Computed values

SSb2Se2 in R-3m, hole carriers
functional: HSE06 + spin-orbit coupling
highest power factor over relaxation time (900 K): 82 ×10¹⁰ W/(m K² s)

AuCaIn2Pt in P4/nmm
functional: r2SCAN
field gradient Vzz (Au): 1.87 ×10²¹ V/m²
field gradient's asymmetry (Au): 0.00
quadrupole coupling size (Au): 24.7 MHz
highest NQR line (Au): 12.4 MHz

Cu2S3SeSiZn in Cm
functional: r2SCAN
rms displacement along one axis at 298 K (Cu): 0.119 Å
rms displacement along one axis at 298 K (Zn): 0.106 Å
rms displacement along one axis at 298 K (Si): 0.081 Å
rms displacement along one axis at 298 K (Se): 0.089 Å
rms displacement along one axis at 298 K (S): 0.088 Å

platinous nitrate in P21/c, T/K = 300
functional: r²SCAN+rVV10
median free path (heat carriers): 26 nm
median lifetime (heat carriers): 11 ps